Q: What does GGA-PBE give for zinc-blende CdS (F-43m)?
A: The density is 4.606 g/cc, the mean distance to the closest neighbouring atom is 2.567 Å, the a is 5.928 Å and the average of the 4 shortest interatomic distances from the S site is 2.567 Å.
As measured, it has a density of 4.82 g/cm³ (cubic) and a = 5.833 Å (zincblende).

Task: estimate the GFN1-xTB (tight binding) result for PtNbSe4 (P2/m) (pressure: 4 GPa).
Answer: density of states within about 0.2 eV of the Fermi energy 1.055 states/eV per atom

Q: What does LDA give for B2 FeCo (Pm-3m) (pressure: 12 GPa)?
A: The net spin moment is 2.11 μB/atom.
In experiments on FeCo (Pm-3m) at ambient pressure, the saturation moment per atom is 2.5 μB (0 K).

Q: What does PET-MAD-S 1.6 (machine-learned potential) give for Tl2Ga2S3Se (Pm)?
A: The frequency of the lowest Γ-point optical mode (negative values denote imaginary frequencies) is 43.15 cm-1.

Q: What does LDA give for Hf3Ag2La2O10 (I4/mmm)?
A: The average electron effective mass is 0.61 m_e.

Q: What does PET-OMat-S+D3(BJ) (machine-learned potential) give for ordered Zr0.5Ti0.5O2 (Pmn2_1) (ε_biax = +1.6% in the (010) plane, all other strains zero)?
A: The elastic strain energy is 7.966 meV/atom and the average of the two in-plane principal stresses (tension taken as positive) is 4.035 GPa.

Task: estimate the GGA-PBE result for TiCs4Se4 (P-43m).
Answer: computed electronic band gap 2.19 eV

Task: estimate the r²SCAN+D3(BJ) result for TiF2Cl2 (Cmmm) (remark: doubtful).
Answer: harmonic mean of the directional hole effective masses 1.520 m_e

Q: What does GGA-PBEsol give for ordered AlP0.5Sb0.5 (R3m) (biaxial ε∥ = -2.4%, (11-20) plane)?
A: The strain along the (11-20) plane normal is 1.745 %.

Task: estimate the GGA-PBEsol result for BaSrHf2O6 (P4/mmm) (+1.6% biaxial strain in the (110) plane).
Answer: a 5.847 Å, unit-cell edge length c 4.190 Å, density 7.863 g/cc, mean distance to the closest neighbouring atom 2.219 Å, minimum distance from O to its nearest neighbors 2.048 Å and longest O bond length in the first coordination shell 2.109 Å

Q: What does GGA-PBE give for WTiCu2O6 (R3)?
A: The harmonic mean of the directional hole effective masses is 2.198 m_e.

Q: What does r²SCAN give for a sheet of NbSe2 (+1% uniaxial strain along a shortest lattice vector)?
A: The density of states within about 0.2 eV of the Fermi energy is 0.671 states/eV per atom, the elastic strain energy is 0.612 meV/atom and the in-plane uniaxial stress (+ tensile, − compressive) is 0.734 N/m.

Task: estimate the GGA-PBEsol result for Na2H3CO4F (P2_1/m) (biaxial ε∥ = +1%, (010) plane).
Answer: atomic volume 10.0 Å3/atom

Q: What does GGA-PBE give for Ge3ZrHf2O9 (P4/mmm) (remark: doubtful)?
A: The average electron effective mass is 0.28 m_e.

Task: estimate the GFN1-xTB (tight binding) result for Si4GeSn3 (P2).
Answer: bulk modulus K 69 GPa

Task: estimate the PBE+D3(BJ) result for ordered Cd0.5Hg0.5I2 (P-4m2).
Answer: elastic tensor component C13 10.62 GPa, elastic tensor component C33 15.15 GPa and elastic tensor component C44 6.90 GPa